[PET-OMAD-S (machine-learned potential)] HfNb3N4 in P-6m2: GH = 152.1 GPa, isotropic Young's modulus in the Voigt–Reuss–Hill (VRH) scheme = 385.8 GPa, elastic modulus C11 = 477.7 GPa, elastic modulus C12 = 177.1 GPa, elastic modulus C13 = 176.8 GPa, elastic modulus C33 = 484.9 GPa
[PBE+D3] BaCaF2Cl2 in R3m, rhombohedral: GH = 7.72 GPa, isotropic Young's modulus in the Voigt–Reuss–Hill (VRH) scheme = 21.93 GPa, elastic modulus C11 = 63.48 GPa, elastic modulus C12 = 44.49 GPa, elastic modulus C13 = 29.34 GPa
[DFT-PBEsol] ordered Si0.5Ge0.5 in P3m1, trigonal: GH = 54.69 GPa, isotropic Young's modulus in the Voigt–Reuss–Hill (VRH) scheme = 134.0 GPa, elastic modulus C11 = 161.2 GPa, elastic modulus C12 = 48.12 GPa, elastic modulus C13 = 34.96 GPa
[PET-OMat-S (machine-learned potential)] CrMnPt2Cd2 intermetallic in R3m, rhombohedral (remark: not the ground state): GH = 16.64 GPa, isotropic Young's modulus in the Voigt–Reuss–Hill (VRH) scheme = 47.52 GPa, elastic modulus C11 = 128.8 GPa, elastic modulus C12 = 96.23 GPa, elastic modulus C13 = 102.6 GPa, elastic modulus C33 = 132.6 GPa
[SevenNet-l3i5 (machine-learned potential)] LaYAl2O6 (lanthanum yttrium aluminum oxide) in P4/mmm, tetragonal: GH = 115.0 GPa, isotropic Young's modulus in the Voigt–Reuss–Hill (VRH) scheme = 289.2 GPa, elastic modulus C11 = 316.4 GPa, elastic modulus C12 = 143.2 GPa, elastic modulus C13 = 136.6 GPa, elastic modulus C33 = 320.8 GPa
[GFN1-xTB (tight binding)] GaB3P4 in P-43m: GH = 78.27 GPa, isotropic Young's modulus in the Voigt–Reuss–Hill (VRH) scheme = 193.9 GPa, elastic modulus C11 = 209.3 GPa, elastic modulus C12 = 80.86 GPa, elastic modulus C44 = 89.33 GPa, polycrystalline Poisson's ratio ν (Hill average) = 0.239
[SevenNet-0+D3(BJ) (machine-learned potential)] Sc2InGaO6 (scandium indium gallium oxide) in P-6m2, hexagonal: GH = 61.11 GPa, isotropic Young's modulus in the Voigt–Reuss–Hill (VRH) scheme = 163.4 GPa, elastic modulus C11 = 259.2 GPa, elastic modulus C12 = 158.1 GPa, elastic modulus C13 = 116.8 GPa, elastic modulus C33 = 220.7 GPa
[CHGNet 0.3.0 (machine-learned potential)] L10 AuCu in P4/mmm, tetragonal: GH = 16.13 GPa, isotropic Young's modulus in the Voigt–Reuss–Hill (VRH) scheme = 46.55 GPa, elastic modulus C11 = 164.4 GPa, elastic modulus C12 = 121.6 GPa, elastic modulus C13 = 130.0 GPa, elastic modulus C33 = 137.1 GPa; vs observed: AuCu (fcc, Fm-3m): Young's modulus = 102.97 GPa (polycrystal)
[MACE-MPA-0 (machine-learned potential)] Nb2Ti3N5 (niobium titanium nitride) in I4/mmm, tetragonal: GH = 126.5 GPa, isotropic Young's modulus in the Voigt–Reuss–Hill (VRH) scheme = 328.9 GPa, elastic modulus C11 = 447.6 GPa, elastic modulus C12 = 275.0 GPa, elastic modulus C13 = 120.1 GPa, elastic modulus C33 = 540.3 GPa
[EAM (force field)] CoNiCu2 intermetallic in Imm2, orthorhombic: GH = 63.24 GPa, isotropic Young's modulus in the Voigt–Reuss–Hill (VRH) scheme = 163.7 GPa, polycrystalline Poisson's ratio ν (Hill average) = 0.294, longitudinal sound speed in the polycrystalline material = 4.957 km/s, transverse acoustic velocity vT in polycrystalline form = 2.675 km/s, θD from the mean sound velocity = 393.9 K
[GFN1-xTB (tight binding)] SnSi3 in P3m1: GH = 31.38 GPa, isotropic Young's modulus in the Voigt–Reuss–Hill (VRH) scheme = 82.48 GPa, elastic modulus C11 = 117.5 GPa, elastic modulus C12 = 51.01 GPa, elastic modulus C13 = 44.92 GPa, elastic modulus C33 = 152.2 GPa
[PET-OMat-S+D3(BJ) (machine-learned potential)] InSbSTe2 in R3m, rhombohedral (remark: doubtful: the cell is unstable against strain in DFT): GH = 9.34 GPa, isotropic Young's modulus in the Voigt–Reuss–Hill (VRH) scheme = 25.98 GPa, elastic modulus C11 = 64.20 GPa, elastic modulus C12 = 43.88 GPa, elastic modulus C13 = 24.86 GPa, elastic modulus C33 = 51.16 GPa
[bond-order (force field)] ordered CdSe0.5Te0.5 in R3m, rhombohedral: GH = 17.63 GPa, isotropic Young's modulus in the Voigt–Reuss–Hill (VRH) scheme = 46.61 GPa, elastic modulus C11 = 68.33 GPa, elastic modulus C12 = 35.90 GPa, elastic modulus C13 = 28.27 GPa, elastic modulus C33 = 72.19 GPa
[SevenNet-l3i5 (machine-learned potential)] NaLaIrO4 in I4mm: GH = 41.23 GPa, isotropic Young's modulus in the Voigt–Reuss–Hill (VRH) scheme = 111.7 GPa, elastic modulus C11 = 241.1 GPa, elastic modulus C12 = 57.47 GPa, elastic modulus C13 = 82.09 GPa, elastic modulus C33 = 228.7 GPa
[MACE-MPA-0 (machine-learned potential)] CuZnO2 (copper zinc oxide) in P4/mmm, tetragonal: GH = 38.70 GPa, isotropic Young's modulus in the Voigt–Reuss–Hill (VRH) scheme = 108.4 GPa, elastic modulus C11 = 261.3 GPa, elastic modulus C12 = 118.6 GPa, elastic modulus C13 = 169.3 GPa, elastic modulus C33 = 192.2 GPa
[PET-OMat-S (machine-learned potential)] NaHgBr2 (sodium mercury bromide) in R-3m, rhombohedral: GH = 7.37 GPa, isotropic Young's modulus in the Voigt–Reuss–Hill (VRH) scheme = 19.68 GPa, elastic modulus C11 = 29.14 GPa, elastic modulus C12 = 14.22 GPa, elastic modulus C13 = 15.79 GPa, elastic modulus C33 = 29.96 GPa
[PET-OMAD-S (machine-learned potential)] CuAu-I ordered In0.5Ga0.5As: GH = 28.84 GPa, isotropic Young's modulus in the Voigt–Reuss–Hill (VRH) scheme = 74.16 GPa, energy relative to the P3m1 phase = -11.89 meV per atom, polycrystalline Poisson's ratio ν (Hill average) = 0.286, empirically predicted hardness HV = 4.354 GPa, longitudinal sound speed in the polycrystalline material = 4.196 km/s
[PET-OMat-S (machine-learned potential)] Pd4Co2Si3 in Amm2: GH = 62.16 GPa, isotropic Young's modulus in the Voigt–Reuss–Hill (VRH) scheme = 167.0 GPa
[DFT-PBE] ReCu intermetallic in P4/mmm, tetragonal (remark: doubtful): GH = 51.70 GPa, isotropic Young's modulus in the Voigt–Reuss–Hill (VRH) scheme = 144.8 GPa, polycrystalline Poisson's ratio ν (Hill average) = 0.401, longitudinal sound speed in the polycrystalline material = 4.518 km/s, transverse acoustic velocity vT in polycrystalline form = 1.841 km/s, θD from the mean sound velocity = 260.0 K
[PET-OMAD-S (machine-learned potential)] WGeSi in I4mm, tetragonal: GH = 152.8 GPa, isotropic Young's modulus in the Voigt–Reuss–Hill (VRH) scheme = 365.1 GPa, elastic modulus C11 = 362.7 GPa, elastic modulus C12 = 119.4 GPa, elastic modulus C13 = 96.08 GPa, elastic modulus C33 = 451.7 GPa
[SevenNet-0 (machine-learned potential)] MgPd intermetallic in Pm-3m, cubic, on the lattice of MgAg: GH = 14.63 GPa, isotropic Young's modulus in the Voigt–Reuss–Hill (VRH) scheme = 39.93 GPa, elastic modulus C11 = 62.30 GPa, elastic modulus C12 = 42.50 GPa, elastic modulus C44 = 19.02 GPa
[PET-OMAD-S (machine-learned potential)] rock-salt GeC: GH = 142.1 GPa, isotropic Young's modulus in the Voigt–Reuss–Hill (VRH) scheme = 336.3 GPa, elastic modulus C11 = 315.1 GPa, elastic modulus C12 = 107.8 GPa, elastic modulus C44 = 175.6 GPa, polycrystalline Poisson's ratio ν (Hill average) = 0.183
[MACE-MPA-0 (machine-learned potential)] Y3TiO6 (yttrium titanium oxide) in Cm, monoclinic: GH = 55.67 GPa, isotropic Young's modulus in the Voigt–Reuss–Hill (VRH) scheme = 145.7 GPa
[PET-MAD-S 1.6 (machine-learned potential)] Hf4TiC2N3 in R3m: GH = 159.2 GPa, isotropic Young's modulus in the Voigt–Reuss–Hill (VRH) scheme = 386.2 GPa, elastic modulus C11 = 429.7 GPa, elastic modulus C12 = 118.8 GPa, elastic modulus C13 = 128.7 GPa, elastic modulus C33 = 404.3 GPa